Computed values

Compound & Space group & Method & Energy by which the lowest altermagnetic ordering is favored over its best non-AM competitor [meV per magnetic atom] & Maximum altermagnetic splitting ΔE_max [eV] & Transport spin polarization for the optimal current direction [%] \\
\hline
Th₇Fe₃ & P6₃mc & DFT (r2SCAN) & 5.4 & 0.11 & 0.0 \\